DFT results

With r²SCAN, we obtain for trigonal Nb3CrAl2C2 (P3m1, no. 156) a formation energy from the elements of -0.45 eV per atom.
With r²SCAN, we obtain for SrCrF6 (R-3m) (remark: doubtful: it includes the strain energy of another functional's geometry) a formation energy from the elements of -3.32 eV per atom.